orthorhombic AcPdIn (Pnma, orthorhombic); r2SCAN meta-GGA; E_form: -0.83 eV per atom
monoclinic KThPa2O3N3 (C2/m, monoclinic); r²SCAN+rVV10; E_form: -2.65 eV per atom
orthorhombic ZrWSi (Pnma, orthorhombic); r2SCAN meta-GGA; E_form: -0.68 eV per atom
rhombohedral Ti4C3Se (R-3m, rhombohedral); r2SCAN meta-GGA; E_form: -1.04 eV per atom
tetragonal Ta6W5Sb2 (P4/mmm, tetragonal); r2SCAN meta-GGA; E_form: -0.07 eV per atom
orthorhombic Th2ZrO6 (Immm, orthorhombic); r2SCAN meta-GGA; E_form: -3.95 eV per atom
monoclinic HgMnTe3O12 (P2, monoclinic); r²SCAN+U; E_form: -1.11 eV per atom
triclinic SrLa3Cr2Ru2O12 (P1, triclinic); r2SCAN meta-GGA; E_form: -2.70 eV per atom
Zn16Al15Si2As15S16 (R3m); r²SCANh; E_form: -0.79 eV per atom
tetragonal gallium sesquisulfide (I-42d, tetragonal); r2SCAN meta-GGA; E_form: -0.79 eV per atom; vs lab value: Ga2S3 (Cc): formation enthalpy -122.8 kcal/mol, or -1.065 eV/atom (298 K)
BaPbAl4O2(BO3)4 (P-1); r2SCAN meta-GGA; E_form: -2.82 eV per atom
rhombohedral Tl(OH)F2 (R3m, rhombohedral); r²SCAN+rVV10; E_form: -1.44 eV per atom
tetragonal Na2CuAl4Si2 (I4/mmm, tetragonal); r2SCAN meta-GGA; E_form: -0.17 eV per atom
Ga2AlTaSb2O12 (P2/c); r2SCAN meta-GGA; E_form: -2.24 eV per atom
orthorhombic Na3Be2ZnP3 (Cmcm, orthorhombic); r2SCAN meta-GGA; E_form: -0.58 eV per atom
hexagonal Y3Cu5 (P-62m, hexagonal); r2SCAN meta-GGA; E_form: -0.16 eV per atom
KYSiS4 (P21); r2SCAN meta-GGA; E_form: -1.65 eV per atom
IrPd4In5 (Cmmm); r2SCAN meta-GGA; E_form: -0.48 eV per atom
tetragonal KScO2 (I-42d, tetragonal); HSE06 hybrid DFT; E_form: -2.80 eV per atom
Nb6HgAl (P4/nmm); r2SCAN meta-GGA; E_form: -0.07 eV per atom
CaLaNi4 (F-43m); r2SCAN meta-GGA; E_form: -0.20 eV per atom
Ag7Au11In2 (P4mm); r2SCAN meta-GGA; E_form: -0.10 eV per atom
KZr2Pt3As3 (P3m1); r2SCAN meta-GGA; E_form: -0.91 eV per atom
orthorhombic Nb5Bi2Te2 (Pmna, orthorhombic); r²SCAN+rVV10; E_form: -0.21 eV per atom